{"formula": "non-crystalline InGaZnO4 formed by cooling at 270 kelvin per picosecond", "case": "Ga atom (bonded to 4 O; 2.78 Å from the defect) at an O vacancy (charge 0; the missing O was bonded to 3 In and 1 Ga; nearest metals In at 1.5 Å, In at 2.1 Å, In at 2.4 Å, Ga at 2.8 Å and In at 3.7 Å)", "xc": "LAK on r2SCAN geometries", "remark": "such values missed their lab check; a learned potential made the glass", "C_Q(⁷¹Ga) [MHz]": 25.6}